With PBEsol on HSE06 geometries, we obtain for an N vacancy with added O (charge -1; 1.4 Å into the GaN from the interface at the Ga face (0001) of GaN; nearest its centre are O at 0.0 Å, Ga at 1.9 Å and Ga at 1.9 Å) in a stack of SiO2 on the polar faces of GaN (remark: atoms' shifts narrowly missed their lab check; one small model of the interface) an initial-state Ga 2p binding-energy shift caused by the defect (one atom 3.5 Å from the defect's centre) of -0.21 eV.
With PBEsol on HSE06 geometries, we obtain for a Ga vacancy (charge +3; 3.4 Å into the GaN from the interface at the Ga face (0001) of GaN; nearest its centre are N at 0.6 Å, N at 1.7 Å and N at 1.7 Å) in a stack of Al2O3 on GaN(0001) (remark: atoms' shifts narrowly missed their lab check; one small model of the interface; the glass has partly ordered; includes a wider rearrangement of the stack; atoms move off their sites) an initial-state Ga 2p binding-energy shift caused by the defect (one atom 3.1 Å from the defect's centre, the lower in value of 2 sorts there) of 0.28 eV, an initial-state Ga 2p binding-energy shift caused by the defect (one atom 3.1 Å from the defect's centre, the higher in value of 2 sorts there) of 1.15 eV, an initial-state Ga 2p binding-energy shift caused by the defect (one atom 3.2 Å from the defect's centre) of 0.21 eV, an initial-state Ga 2p binding-energy shift caused by the defect (mean over 2 atoms 3.3 Å from the defect's centre, the 3rd highest in value of 3 sorts there) of 0.72 eV, an initial-state Ga 2p binding-energy shift caused by the defect (one atom 3.3 Å from the defect's centre, the 2nd highest in value of 3 sorts there) of 1.08 eV and an initial-state Ga 2p binding-energy shift caused by the defect (mean over 2 atoms 3.3 Å from the defect's centre, the highest in value of 3 sorts there) of 1.19 eV.